Calculations on the point defect Pb_{Zr} in zirconium nitride (Zr3N2) in R-3c, no. 167 (x_Pb = 16.7%) with WC yield a mean density of states in a window of roughly ±0.4 eV centred on E_F of 0.397 states/eV per atom.

With HSE06 hybrid DFT, we obtain for the point defect Zn_{Al} (12-fold site) in ZrCu4Al8 intermetallic in C2/m, no. 12 (1 of 16 replaced) (remark: doubtful: it includes the strain energy of another functional's geometry) a ΔE_sub of -0.24 eV.

Calculations on the (100) face of zirconium palladium hydride (Zr2PdH2) in I4/mmm, no. 139 (d_slab = 4.7 Å) with r2SCAN meta-GGA yield a height difference between the highest and lowest nuclei in the film of 3.481 Å and a minimum nearest-neighbour distance of 1.989 Å.

Calculations on the point defect Mn_{Hf} in Hf2GaAl3 intermetallic in R-3m, no. 166 (1 of 8 replaced) with r2SCAN meta-GGA yield a ΔE_sub of 1.46 eV.

Calculations on a nanosheet of cobalt iodide (CoI3) in R-3, no. 148 (layer count 3) with r2SCAN+rVV10 yield a theoretical minimum direct energy gap of 1.033 eV.

Calculations on the point defect Cd_{Mg} in MgAg2Zn intermetallic in Fm-3m, no. 225 (1 of 8 replaced) with MGGAC yield a mean density of states in a window of roughly ±0.4 eV centred on E_F of 0.268 states/eV per atom.

With HSE06 hybrid DFT, we obtain for the BGa2N3 (100) surface in Imm2, no. 44 (d_slab = 5.9 Å) an E_vac − E_CBM of 2.98 eV.

Calculations on the point defect I_{Se} (next to 1 Cd and 3 Zn) in Cd3S2Se3Zn2 in Cm, no. 8 (1 of 9 replaced) with HSE06 hybrid DFT yield a theoretical largest gap near E_F of 1.451 eV and a theoretical occupied-unoccupied gap of 0.000 eV.

With r2SCAN meta-GGA, we obtain for the point defect Be_{Ga} (next to 1 As, 2 P and 1 Sb) in AsGa3PSb in Pmn21, no. 31 (1 of 12 replaced) (remark: doubtful) a ΔE_sub of 0.55 eV.

With sX-LDA, we obtain for the CdGeSe4Tl2 (001) surface in I-42m, no. 121 (d_slab = 10.0 Å) (remark: doubtful: the run may have ended in a false, metastable or unconverged electronic or spin state) an E_vac − E_F of 5.59 eV.

With WC, we obtain for the (0001) surface of FeCu2Al4 in R-3m (19.7 Å film) a mean density of states in a window of roughly ±0.2 eV centred on E_F of 0.431 states/eV per atom, a spin polarisation in the vicinity of the Fermi level of 20.48 % and a largest local spin magnetic moment μ_spin of 0.630 Bohr magnetons.

Calculations on Y6FeIn2 in P-62m with PBEsol+DMFT yield a long-time d-shell moment in the paramagnet (maximum over sites) of 0.375 Bohr magnetons and a maximum instantaneous local moment of a d shell of 1.847 Bohr magnetons.

Calculations on the orthorhombic calcium stannate (100) surface (d_slab = 5.7 Å) with rigid-ion Morse (force field) yield a specific surface energy of 1.75 J/m^2.

Calculations on the point defect Fe_{Ta}^× in TaFe intermetallic in Pm-3m, no. 221 (32-atom host supercell) with r2SCAN meta-GGA yield an average outward relaxation of the first-neighbor shell around the defect of -0.024 Å and a largest host-atom relaxation distance of 0.048 Å.

Calculations on the point defect V_{Zr}^× (site 2 of 2) in hafnium zirconium tantalum nitride (HfZr2TaN4) in P3m1, no. 156 (32-atom host supercell) with DFT (PBEsol) yield a mean density of states in a window of roughly ±0.4 eV centred on E_F of 0.319 states/eV per atom.

Calculations on the (001) face of Y3Fe4Ga4 intermetallic in I-43m, no. 217 (d_slab = 3.6 Å) with HSE06 hybrid DFT yield an E_vac − E_F of 4.64 eV.

With DFT (PBEsol), we obtain for the (100) surface of Cs2HgSnTe4 in I-42m (4.5 Å film) a specific surface energy of 0.19 J/m^2.

With mBEEF, we obtain for the point defect Cu_{i}^× in AsGaInSb in P-4m2, no. 115 (32-atom cell, μ_i = μ_i(pure element)) (remark: doubtful: it includes the strain energy of another functional's geometry) an E_form of 1.28 eV.

Calculations on B3PAsSb in Cm with HLE16 yield a theoretical largest gap near E_F of 1.228 eV and a theoretical occupied-unoccupied gap of 1.228 eV.

Calculations on the point defect Si_{Ge} (site 1 of 2) in Ge3Hf3N8 in C2, no. 5 (1 of 6 replaced) with r2SCAN meta-GGA yield a unit-cell parameter a of 9.575 Å, a lattice constant b of 7.490 Å, a lattice constant c of 6.717 Å, an average distance from the impurity site to the 4 nearest atoms of 1.798 Å and a change in cell volume per atom of -0.872 %.

Calculations on the point defect V_{Mo}^× (next to 3 S and 3 Se) in Mo2S5Se3Ti2 in P3m1, no. 156 (36-atom host supercell) with optPBE-vdW yield a mean density of states in a window of roughly ±0.4 eV centred on E_F of 0.450 states/eV per atom.

Calculations on the point defect Al_{B} in dicobalt boride in I4/mcm, no. 140 (1 of 8 replaced) with DFT (PBEsol) yield a ΔE_sub of 1.79 eV.

Experiment gives PdSe (P42/m) a = 6.73, c = 6.91 Å (B34). Calculations on palladium(II) selenide in P42/m, no. 84 with DFT (PBEsol) yield a unit-cell parameter a of 6.713 Å and a lattice constant c of 6.913 Å.

With r2SCAN meta-GGA, we obtain for the point defect V_{Ti}^× in Ti2NbAl9 intermetallic in Immm, no. 71 (36-atom cell, μ_i = μ_i(pure element)) an E_form of 2.68 eV.

Calculations on P substituting for S (site 1 of 2) in Ga8TeSe5S2 in P1 (1 in 4) with DFT-LDA (remark: doubtful) yield a total magnetization of the cell of 0.000 Bohr magnetons and a largest local spin magnetic moment μ_spin of 0.000 Bohr magnetons.

With r2SCAN meta-GGA, we obtain for the point defect Ni_{Pd} (site 2 of 2) in MnFe2Co4Pd2 intermetallic in P3m1, no. 156 (x_Ni = 12.5%) a mean density of states in a window of roughly ±0.4 eV centred on E_F of 0.751 states/eV per atom, a spin polarisation in the vicinity of the Fermi level of -59.71 %, a total magnetization of the cell of 70.25 Bohr magnetons and a largest local spin magnetic moment μ_spin of 3.525 Bohr magnetons.

With DFT (PBEsol), we obtain for AgBeNaSe4Si in I-4, no. 82 a V/N of 22.5 A^3/atom.

With DFT (PBEsol), we obtain for the (100) face of FePd2Cu intermetallic in I4/mmm, no. 139 (d_slab = 7.8 Å) a total magnetic moment per atom of 0.97 μ_B/atom.

With DFT (PBEsol), we obtain for Cd substituting for In (next to 3 P and 1 Sb) in In2Al4P3Sb3 in P3m1 (1 in 8) a unit-cell parameter a of 4.175 Å, a lattice constant c of 20.74 Å, an average distance from the impurity site to the 4 nearest atoms of 2.586 Å and a change in cell volume per atom of -0.536 %.

With HSE06 hybrid DFT, we obtain for magnesium zirconium titanium oxide (Mg4Zr3TiO12) in P-1, no. 2 a theoretical electronic band gap of 4.47 eV.

Calculations on tantalum niobium silicide (TaNb2Si2) in P4/mbm, no. 127 with PET-OMAD-S (machine-learned potential) yield a Debye temperature (elastic) of 442.4 K.

With MACE-MPA-0 (machine-learned potential), we obtain for strontium cobalt antimonide (SrCo2Sb2) in I4/mmm, no. 139 (remark: doubtful: it relaxed to a cell whose proportions differ from the given one's by over 8%) an E_form of -0.35 eV per atom.